Calculated properties

When the Si-N bond-breaking reaction in wet etching of silicon nitride (modeled as a Si(OH)₂F-NHSiH₃ cluster) by aqueous HF₂⁻ with NH₄⁺ (associative route in 1 M pre-associated etchant with 3 extra explicit solvent waters) is calculated with ωB97M-V/SMD//B3LYP-D4 (remark: this method missed its lab check), the product-complex free energy at 25 °C, referenced to the free reactants is -37.1 kJ/mol.
We ran rev-vdW-DF2 on the reaction HF* → F* + H* on Al/Cu-terminated η2-CuAl(001) (axes b < c < a) and found that its dTS(F-H), breaking bond is 1.20 Å, its abs(ν_imag) at the TS, rigid slab is 862 cm^-1, its transition-state net Bader charge of the adsorbate is -0.51 e and its ZPE(TS) − ZPE(reactant state) is -0.14 eV.